InGaZnO4 in the amorphous state, Ga atom (bonded to 4 O; 2.84 Å from the defect) at an O vacancy (charge 0; the missing O was bonded to 2 Ga and 1 Zn; nearest metals Ga at 1.1 Å, Zn at 2.1 Å, Ga at 2.8 Å, Ga at 3.0 Å and Ga at 3.2 Å)
functional: LAK on r²SCAN geometries
remark: such values missed their lab check; a learned potential made the glass
quadrupole coupling C_Q of ⁷¹Ga: 29.7 MHz